Q: What does r²SCAN+D3(BJ) give for substitutional chlorine on the sulfur site (ClS) (3-fold site) in Ba<sub>2</sub>LaCu<sub>5</sub>S<sub>6</sub> (space group C2/m, No. 12) (substituted fraction x = 1/12)?
A: The substitution energy is 0.7 eV.